| Crystal | Symmetry | Case | Functional | Calculated energy band gap [eV] |
|---|---|---|---|---|
| orthorhombic KLaHf2O6 (potassium lanthanum hafnium oxide) | Amm2, No. 38 | at 7.5 GPa | DFT-LDA | 3.53 |
| Ti2Ag3Al3 | Pmmm | - | PBEsol+DMFT | 0.00 |
| cubic NaSrHfNbO6 | F-43m, No. 216 | - | TPSSh | 3.47 |
| monoclinic Ba2MnP2O8 | C2/m, No. 12 | +0.8% biaxial strain in the (001) plane | hybrid DFT (HSE06) | 3.61 |
| triclinic C20H17N3O3 | P1, No. 1 | - | CAM-B3LYP | 6.90 |
| monoclinic Ni2BiSbAs2 | P21, No. 4 | on the lattice of Pt2BiSbAs2 | hybrid DFT (HSE06) | 0.00 |
| hexagonal GdScO3 (gadolinium scandium oxide) | P63/mmc, No. 194 | - | hybrid DFT (HSE06) | 4.70 |
| monoclinic GaSb5 (gallium antimonide) | C2/c, No. 15 | at 6 GPa | HSE06+D3(BJ) | 0.00 |